DFT results

With r²SCAN+rVV10 with HSE06 band edges, we obtain for palladium on the bismuth site in rhombohedral Bi2Se3 (remark: this method missed its lab check) a highest stable charge state of 1 e and a lowest stable charge state of -1 e.

Calculations on silver on the gallium site in luzonite-type Ga0.75Al0.25As (an ordered alloy) with HSE06 yield a highest stable charge state of 0.00 e and a lowest stable charge state of -2 e.

With DD-RSH-CAM, we obtain for an interstitial gold atom in zinc-blende SeZn (remark: a lower state may be missing; a further charge may be stable; this method missed its lab check) a highest stable charge state of 1 e and a lowest stable charge state of -1 e.

Calculations on Sn on P's site in InAl3P4 [P-43m] (an ordered alloy) with r²SCAN with HSE06 band edges (remark: a charge may not be stable; this method missed its lab check) yield a highest stable charge state of 2 e.

With DD-RSH-CAM, we obtain for an interstitial palladium atom in LiNbO3-type LiO3Ta (remark: a further charge may be stable; a lower state may be missing; the guest may have taken a host atom's site; this method missed its lab check) a highest stable charge state of 4 e and a lowest stable charge state of 0.00 e.

Calculations on an interstitial zinc atom in ordered In0.5Al0.5P [P-4m2] with r²SCAN with HSE06 band edges (remark: a lower state may be missing; a further charge may be stable) yield a highest stable charge state of 2 e and a lowest stable charge state of 0.00 e.

Calculations on interstitial Na in Bi3SbTe6 [R-3m] (an ordered alloy) with DD-RSH-CAM (remark: a lower state may be missing; this method missed its lab check) yield a highest stable charge state of 1 e and a lowest stable charge state of 0.00 e.

With HSE06, we obtain for Er on Ge's site in α-GeSe [Pnma] (remark: a further charge may be stable; this method missed its lab check) a highest stable charge state of 1 e and a lowest stable charge state of 0.00 e.

With r²SCAN+rVV10 with HSE06 band edges, we obtain for zinc on the gallium site in ordered Ga0.5Al0.5Sb [P-4m2] (an ordered alloy) (remark: this method missed its lab check) a highest stable charge state of 0.00 e and a lowest stable charge state of -1 e.

Calculations on interstitial Ag in trigonal Te [P3121] with r²SCAN+rVV10 with HSE06 band edges (remark: a lower state may be missing; this method missed its lab check) yield a highest stable charge state of 1 e and a lowest stable charge state of 0.00 e.

With DD-RSH-CAM, we obtain for molybdenum on the zinc site in ordered ZnSe0.25S0.75 [P-43m] (an ordered alloy) a highest stable charge state of 2 e and a lowest stable charge state of -1 e.

With r²SCAN with HSE06 band edges, we obtain for an interstitial lithium atom in tetragonal BaO3Ti [P4mm] (remark: the perfect host is probably unstable at 0 K; a lower state may be missing) a highest stable charge state of 1 e and a lowest stable charge state of 0.00 e.

With DD-RSH-CAM, we obtain for an interstitial cobalt atom in zinc-blende InSb (remark: a lower state may be missing; a charge may not be stable; a further charge may be stable; this method missed its lab check) a highest stable charge state of 2 e.

Calculations on Co on Mg's site in MgZn7Se8 [F-43m] (an ordered alloy) with r²SCAN with HSE06 band edges (remark: a charge may not be stable; this method missed its lab check) yield a highest stable charge state of 1 e.

With DD-RSH-CAM, we obtain for F on S's site in galena (PbS) [Fm-3m] (remark: a further charge may be stable; this method missed its lab check) a highest stable charge state of 1 e and a lowest stable charge state of 0.00 e.

Calculations on nitrogen adatom on free-standing single-layer 1T-HfSe2 with HSE06 (remark: a further charge may be stable) yield a most positive stable charge state of 1 e and a most negative stable charge state of 0.00 e.

Calculations on an adatom of In on free-standing monolayer PdSe2 (pentagonal) with dielectric-dependent range-separated hybrid r²SCAN yield a most positive stable charge state of 1 e and a most negative stable charge state of -1 e.

Calculations on iridium on the indium site in hexagonal InN with DD-RSH-CAM (remark: this method missed its lab check) yield a highest stable charge state of 2 e and a lowest stable charge state of 0.00 e.

With DD-RSH-CAM, we obtain for silver on the lithium site in ferroelectric LiNbO3 (remark: a further charge may be stable) a highest stable charge state of 4 e and a lowest stable charge state of 0.00 e.

With HSE06, we obtain for an interstitial potassium atom in ceria (CeO2) [Fm-3m] (remark: a lower state may be missing; a further charge may be stable; this method missed its lab check) a highest stable charge state of 1 e and a lowest stable charge state of 0.00 e.

With DD-RSH-CAM, we obtain for selenium on the oxygen site in paratellurite (O2Te) (remark: a further charge may be stable) a highest stable charge state of 4 e and a lowest stable charge state of -2 e.

Calculations on ruthenium on the cadmium site in ordered Mg0.75Cd0.25Te [P-43m] (an ordered alloy) with r²SCAN+rVV10 with HSE06 band edges yield a highest stable charge state of 2 e and a lowest stable charge state of -1 e.

With r²SCAN with HSE06 band edges, we obtain for selenium on the oxygen site in ordered Hf0.5Zr0.5O2 [P-1] (an ordered alloy, on the 2i site with 1 Hf + 2 Zr + 1 O neighbours at a mean 2.20 Å) (remark: a further charge may be stable) a highest stable charge state of 6 e and a lowest stable charge state of 0.00 e.

Calculations on ruthenium on the gallium site in ordered Ga0.25Al0.75P [P-43m] (an ordered alloy) with DD-RSH-CAM yield a highest stable charge state of 1 e.

Calculations on Mo on Ge's site in Ge4SeS3 [P-1] (an ordered alloy, on the 2i site with 3 S neighbours at a mean 2.44 Å) with r²SCAN+rVV10 with HSE06 band edges yield a highest stable charge state of 1 e and a lowest stable charge state of -2 e.

With DD-RSH-CAM, we obtain for an interstitial silicon atom in ordered GeSe0.75S0.25 [P-1] (an ordered alloy) (remark: a charge may not be stable; a lower state may be missing; a further charge may be stable; this method missed its lab check) a highest stable charge state of 4 e.

With HSE06, we obtain for Al on Sn's site in Zn2SnO4 [P4122] (remark: not checked against measurements) a highest stable charge state of 1 e and a lowest stable charge state of -1 e.

With HSE06, we obtain for barium on the aluminum site in ordered Sc0.125Al0.875N [Cm] (an ordered alloy, on the 2a site with 4 N neighbours at a mean 1.91 Å) (remark: a charge may not be stable; a lower state may be missing; a further charge may be stable; not checked against measurements) a highest stable charge state of 3 e.

With HSE06, we obtain for vanadium on Zr's site in free-standing monolayer ZrNCl (β) a most positive stable charge state of 1 e and a most negative stable charge state of -1 e.

With HSE06, we obtain for Ni on Cd's site in zinc-blende CdTe [F-43m] (remark: this method missed its lab check) a highest stable charge state of 0.00 e and a lowest stable charge state of -1 e.

Calculations on copper on the hafnium site in HfO4Si [I4_1/amd] with DD-RSH-CAM (remark: this method missed its lab check) yield a highest stable charge state of 1 e and a lowest stable charge state of -3 e.

With HSE06, we obtain for zirconium on the zinc site in ordered Mg0.25Zn0.75Se [P-43m] (an ordered alloy) a highest stable charge state of 2 e and a lowest stable charge state of 0.00 e.